Simulation summary

golden rule with model ε(q) on k·p from HSE with spin-orbit coupling, exact exchange interpolated by composition predicts that InSb (strain: +0.4%) has a log10 of the direct electron Auger coefficient C$_n$ of -25.51 cm⁶/s.
r2SCAN+rVV10 gives L12 Rh$_3$Nb(111) surface a surface energy γ of 2.9 J m-2.
Our DFT code (PBEsol) gives Si: silicon with 1 B added and 3 Si removed, structure 35802d an E$_{rel}$ (start = 0) of -2.22 eV.
VASP (r2SCAN) gives Zn-doped InP (9×10¹⁴ cm⁻³) under +0.36% strain a binding energy of 40.9 meV, a r.m.s. radius of 2.54 nm and a temperature at which carriers freeze out of 73.8 K.
DFT (r2SCAN) gives ZrIr2 (Pnma) a mass density of 16.18 g/cm3, an energy of cohesion of 7.43 eV atom⁻¹ and an electronic DOS g(E$_F$) of 0.573 per eV per atom.
DFT (PBE) gives InIrLa$_3$(100) surface (Pm$\bar{3}$m, no. 221) a surface energy γ of 0.6 J m-2.
r2SCAN+rVV10 gives gadolinium oxide bromide (P4/nmm, no. 129) an average volume per atom of 20 Å3/atom.
r2SCAN+rVV10 gives PtTaSi (Pnma, no. 62) a net spin moment of 0.0 Bohr magnetons per atom.
DFT (r2SCAN) predicts that RuYSi (Pnma, no. 62) has a mass density of 6.76 g/cm3, a ΔE vs. competing phases of 19 meV per atom, an energy of cohesion of 5.89 eV atom⁻¹ and an electronic DOS g(E$_F$) of 0.78 per eV per atom.
DFT (r2SCAN) gives NiPrSb(10$\bar{1}$2) surface (P6$_3$/mmc, no. 194) (no spin) a surface energy γ of 0.9 J m-2.
DFT (r2SCAN) predicts that the (201) surface of CuS2 (Pa-3) has a workfunction of 5.4 eV.
DFT (r2SCAN) gives OsThSi$_3$(105) surface (I4mm, no. 107) a surface energy γ of 1.7 J m-2.